fluorinated (1-102) surface of α-Al2O3, with 8.2 terminal and 8.2 bridging F per nm², recoil ejection of AlF from the surface, AlF launched outward along the surface normal with 15.79 eV, all its atoms moving at one velocity, 3 Al-O and 2 Al-F surface bonds, Al 1.57 Å below the highest atom, 1.22 nm² cell at 0 K, single run by r²SCAN molecular dynamics → force on the AlF group directed back towards the surface at 58.6 fs 1.04 eV/Å, force on the AlF group directed back towards the surface at 70.55 fs 0.80 eV/Å, force on the AlF group directed back towards the surface at 83.02 fs 0.67 eV/Å, force on the AlF group directed back towards the surface at 95.68 fs 0.55 eV/Å
CTi in No. 225, substitutional scandium on the titanium site (ScTi), chemical potentials bounded by the elemental phases or spontaneous vacancy formation, competing compounds not considered by optB86b-vdW on r²SCAN geometries (remark: not checked against measurements) → dissolution energy of Sc from bulk Sc (Ti-rich) 0.16 eV, dissolution energy of Sc from bulk Sc (C-rich) -0.70 eV
HfSiO4 in I41/amd, interstitial Ti by r2SCAN (remark: the spin is unsure; a lower state may be missing) → unpaired-spin count for q = +4 0.0, unpaired-spin count for q = +3 1, unpaired-spin count for q = +2 2, unpaired-spin count for q = -1 1, unpaired-spin count for q = -2 2, μ_Ti in the PAW sphere at defect charge state q = +3 0.75 μB
atomic P on the Si-terminated C49-TiSi2(021) surface, axes a < c < b, 1.2 P atoms/nm², most stable site by rev-vdW-DF2 (remark: the real surface would probably be partly covered by its own adatoms) → max. host atom displacement 0.17 Å, host deformation energy 0.15 eV
polar orthorhombic (Pca21) HfO2 with Sr on 3.12% of the cation sites and W on 3.12% of the cation sites, stress-free, one quasi-random Hf30SrWO64 cell, uniform polarization reversal with the polar and spacer layers swapping roles by PBEsol (remark: not checked against measurements) → energy difference between the reversed and initial states at fixed dopant positions 0.9 meV per formula unit, Ps = ΔP/2 along the c axis 53.3 μC cm⁻²
the reaction Ru(Me-amd)2(CO)2* → Ru(Me-amd)(CO)2* + Me-amd* on Al/Ru-terminated RuAl(110), Me-amd: N,N'-dimethylacetamidinate by harmonic transition-state theory on rev-vdW-DF2 (remark: this method missed its lab check on barriers) → log10(kf/s⁻¹) at 200 °C 7.3, log10(kf/s⁻¹) at 300 °C 8.4, log10(kf/s⁻¹) at 400 °C 9.2, base-10 logarithm of the per-site reverse rate constant in s⁻¹ at 300 °C and unit coverages -0.3, log10 of the reactive uptake coefficient per gas-surface collision at T = 300 °C 0.0
otherwise H-covered Si(001)-2×1, reaction Si4H10(g) → Si2H5* + Si2H5* (dissociative adsorption) at neighbouring atoms of two dimers in one row (bare Si and bare Si), 2.36 nm² cell by r²SCAN+rVV10 → Si-Si distance at the transition state (a bond that the reaction forms, shorter of two) 2.79 Å, Si-Si distance at the transition state (a bond that the reaction forms, longer of two) 3.19 Å, d(Si–Si) at the TS (bond cleaved) 2.36 Å, lower bound on ν_imag at the transition state 92 cm-1
pristine Rh(111) slab, band of the in-plane vibration of H bonded to three Rh (the higher in wavenumber of 2 such; 2 modes per cell) at the reacting site after the step H2 → H* + H* (H2 dissociates at a bond to H), lateral cell size 1.0 nm² by r²SCAN+rVV10 (remark: such values missed their lab check in r2SCAN+rVV10; the product may have lower forms) → harmonic freq. (intensity-weighted avg.) 825 cm-1, harmonic vibrational frequency upon H-to-D isotopic substitution 583 cm-1
parallel-stacked bilayer MoSi2N4 (AbBcBbA BcCaCcB), biaxial strain of +4%, stacking sequence read from the bottom up, capital letters denote anions by optB86b-vdW (remark: not checked against measurements) → distance from the top atomic plane of the lower layer to the bottom atomic plane of the upper layer 2.959 Å, potential step (top vacuum minus bottom vacuum) 215.7 mV, rigid-layer shear mode frequency 20.4 cm-1, rigid-layer compressional mode frequency 33.5 cm-1, average electrostatic potential at the top-layer atoms relative to the bottom-layer atoms 211.1 mV
Sr/Nb-codoped ZrO2 in the antipolar Pbca phase, 3.12 cation% Sr and 6.25 cation% Nb, stress-free, Zr29Nb2SrO64 SQS supercell, one configuration by r²SCAN+rVV10 → volume per cation 33.76 Å3
ordinary Ge–Ge bond in the vicinity of the interface of nitrided GeO2 with (001) germanium, 1.1 Å deep in Ge, measured from interface 2 by r2SCAN (remark: one site in one model; one charge is only metastable; its rebonding leaves an atom further out short of a bond; the same calculation in HSE06 missed its lab check) → (+2/+1) charge transition level above the Ge VBM -0.11 eV, (+1/0) charge transition level above the Ge VBM -1.34 eV
bare Ti(0001), Cl atom (bonded to 3 Ti of the surface) of the adsorbed product of the step WCl5 → WCl4* + Cl*, coverage 0.84 per nm² by r²SCAN+rVV10 (remark: the product may have lower forms) → length of the shortest bond from chlorine to surface titanium 2.50 Å, distance from Cl to the farthest surface Ti atom bonded to it 2.51 Å, z coordinate relative to the highest non-hydrogen atom of the slab without adsorbate 1.8 Å
Pt(MeCp)Me3 adsorbed on a free monolayer of WSe2, molecular adsorption, coverage 0.66 nm⁻² by r²SCAN+rVV10 → net atoms-in-molecules (Bader) charge on the adsorbate -0.01 e, vacuum energy level shift on adsorption -0.13 eV
CHf in No. 225, Ag in solid solution, chemical potentials bounded by the elemental phases or spontaneous vacancy formation, competing compounds not considered by optB86b-vdW on r²SCAN geometries (remark: the same calculation in r2SCAN missed its lab check) → equilibrium activation energy Q for diffusion via C vacancies in the Hf-rich limit, measured from its lowest-energy site 3.63 eV, activation energy for C-vacancy-mediated diffusion at equilibrium under C-rich conditions, referenced to the most stable site 5.04 eV
H-capped 4H-SiC(0001) with 1.0 H per nm² swapped for I (one H on every top Si before exchange), lateral cell area of 0.98 nm² by r²SCAN+rVV10 (remark: on the hexagonally stacked one of this polytype's two terraces) → number of broken back bonds per cell 0
amorphous InGaZnO4 slab bearing 6.9 OH per square nanometer of surface, band of the rock of CH3 bonded to Sn (the higher in wavenumber of 2 such; 3 modes per cell) at the reacting site before the step O-SnMe3* + H2O → O-SnMe2(OH)* + CH4 (earlier: SnMe4 binds at O-H and loses Me as CH4), lateral cell size 1.2 nm² by PBEsol (remark: such values missed their lab check in r2SCAN+rVV10; one small patch, and a learned potential made the glass) → harmonic freq. (intensity-weighted avg.) 773 cm-1
bare Mo(110), band of the symmetric Mo-N stretch of N bonded to two C and two Mo (mixed with the motion of the slab's own bonds; one mode per cell) at the reacting site before the step NMe2* → MeN=CH2* + H* (earlier: NMe2 is adsorbed alone), 1.1 nm² cell by rev-vdW-DF2 (remark: such values missed their lab check in r2SCAN+rVV10) → harmonic wavenumber 313 cm-1
amorphous oxide of In and Zn in the atomic ratio 1:1, Zn atom (bonded to 5 O; 3.00 Å from the defect) at interstitial H (charge -1; as H on metal; nearest metals In at 1.8 Å, In at 1.9 Å, Zn at 2.9 Å, Zn at 3.0 Å and Zn at 3.2 Å) by LAK on r²SCAN geometries (remark: such values missed their lab check; a learned potential made the glass; usually not the lowest form at this charge) → ⁶⁷Zn NMR quadrupolar coupling parameter C_Q 26.0 MHz
gas-phase reaction Re(CF3)(CO)5 → Re(CF3)(CO)4 + CO by a collision-limit estimate on CCSD(T)//PBE0-D3(BJ) (remark: not checked against measurements) → log₁₀ of the upper-bound high-pressure-limit rate coefficient in s⁻¹ at 200 °C -0.4, log₁₀ of the upper-bound high-pressure-limit rate coefficient in s⁻¹ at 300 °C 2.9, log₁₀ of the upper-bound high-pressure-limit rate coefficient in s⁻¹ at 400 °C 5.1
gaseous Mo(CO)3(CNMe), name: tricarbonyl(methyl isocyanide)molybdenum by binary-encounter-Bethe (BEB) theory on G0W0 levels//ωB97X-D3(BJ) (remark: not checked against measurements) → total ionization cross section at an incident electron energy of 8 eV 0.423 Å², total ionization cross section at an incident electron energy of 10 eV 1.71 Å², total ionization cross section at an incident electron energy of 12 eV 2.84 Å², total ionization cross section at an incident electron energy of 15 eV 4.83 Å², total ionization cross section at an incident electron energy of 20 eV 9.52 Å², total ionization cross section at an incident electron energy of 30 eV 16.3 Å²
CH4N2O binding to [Ce(H2O)8]³⁺ in water (giving [Ce(CH4N2O)(H2O)7]³⁺ + H2O), ligand, in any protonation state: urea by r²SCAN-D4/SMD//B3LYP-D4 with no outer waters (remark: the same calculation in ωB97M-V/SMD missed its lab check; the method's mean absolute error on like measurements is 10.1 log units; Ce's f orbital was held fixed, which can move it by several kJ/mol) → lg K for complex formation at 25 °C 0.9
the gas-phase ligand exchange NiCl2 + SiH3N(CH3)2 → Ni(N(CH3)2)Cl + SiH3Cl by PBE0-D3(BJ)//ωB97X-D3(BJ) (remark: not checked against measurements; the saddle lies below the separated products) → activation enthalpy at 298 K relative to the separated reactants on the triplet surface -2.4 kJ/mol
near-interface V_Si decorated with H at the Si3N4–Si(001) interface, 3.8 Å deep in Si, measured from interface 1 by HSE06 (remark: one site in one model; the defect moves or rebonds away from this site; includes a wider rearrangement of the stack; its rebonding leaves an atom further out short of a bond; a broken-symmetry spin state; not checked against measurements) → Eb(H) at constant q = -1 (vs. free H atom, Eb > 0 means bound) 2.24 eV
silver at the (11-24)[1-100] symmetric tilt grain boundary in hcp ruthenium, lowest-energy site, one solute atom per 0.65 nm² by r2SCAN → nearest Ru neighbour distance from the Ag solute 2.78 Å, net atomic charge of the Ag solute (Bader) -0.10 e, Voronoi cell volume of the Ag solute 16.3 Å3
NTa in No. 187, vacancy-mediated osmium diffusion, substitutional on the N site, paired with V_N by r2SCAN (remark: not checked against measurements; activation energies built on it missed their lab check) → migration barrier within the (001) plane 4.17 eV, upper bound on the migration barrier for three-dimensional diffusion 4.97 eV, highest saddle-point energy for solute jumps, relative to the most stable solute–vacancy pair 2.11 eV
the gas-phase dissociation Co(acac)(C4H6)⁺ → Co(C4H6) + acac⁺ (rearranged), acac: acetylacetonato, ligand: butadiene by ωB97M-V//ωB97X-D3(BJ) (remark: not checked against measurements; a ground state's spin is unsure) → fragmentation energy at 0 K 6.23 eV
Mg-substituted AlAs (F-43m, Al-site dopant fraction 6.25%, dopant concentration 1.4×10²¹ cm⁻³), periodically repeated neutral dopants, lattice constants fixed at the undoped r2SCAN values, no SOC by r2SCAN (remark: the same calculation in HSE06 missed its lab check) → calculated bandgap shift upon doping, measured between the host-like band edges -0.018 eV
a single Mo adatom at a B step (with a triangular microfacet) of fcc Co(111) by RPBE (remark: the same calculation in r2SCAN+rVV10 missed its lab check on barriers; the adatom is metastable, as it's lower once it enters or rearranges the surface; functionals disagree on its spin) → diffusion barrier for hops on the terrace above the step 0.331 eV, activation energy for adatom hopping along the foot of the step 0.048 eV, hopping barrier for interlayer transport down the step, measured from the upper-edge site 0.781 eV, Ehrlich–Schwoebel barrier for hopping (step-descent saddle energy minus terrace saddle energy) 0.639 eV, interlayer diffusion barrier by the exchange (push-out) mechanism, from the upper step edge 0.097 eV, ES barrier for descent by exchange, E_saddle(step) − E_saddle(terrace) -0.044 eV
InAlP2 in P-4m2, Ti on In's site by r2SCAN → Bader charge of the Ti atom in charge state +1 1.65 e, Bader charge of the Ti atom in charge state 0 1.53 e, Bader charge of the Ti atom in charge state -1 1.34 e
pristine GaN(10-10), surface Ga atom (bonded to H and 3 N; 0.1 Å above the adsorbate-free surface's top heavy atom; one of 2 alike) beside reacted Si2H6 (split into H4Si2 (on N) and 2 × H (on Ga)), adsorbate coverage of 1.01 per nm² by HSE06 ΔSCF on r²SCAN+rVV10 geometries (remark: its lab check passed, but had no case like this; other products may be lower) → ΔBE(Ga 2p3/2) vs. the substrate peak 0.34 eV
hydrolysis of the Si–O bond of Si(CH3)(OH)2-OSiH3 (a low-k organosilicate cluster model) in aqueous solution, microsolvated by 4 additional waters, in pure water, associative channel by ωB97M-V/C-PCM//B3LYP-D4 (remark: this method missed its lab check) → maximum Gibbs energy rise from the reactants or any minimum to a later transition state at 25 °C 107.2 kJ/mol, base-10 logarithm of the per-bond Eyring rate (s⁻¹) in neat water at 25 °C -6.0
F interstitial at the coincidence-site interface between θ-CuAl2(001) (Al-terminated) and WC-type TaN(0001) (N-terminated), interfacial solute density of one atom per 1.08 nm², 3:15 surface cells in coincidence at 15°, TaN side strained by 0.1% and -3.7% by RPBE (remark: not checked against measurements; an idealized interface, with no sites tried inside the TaN; it's nearly two separate defects in one place) → E_seg,min (bulk interstitial reference in CuAl2, negative = bound) -0.83 eV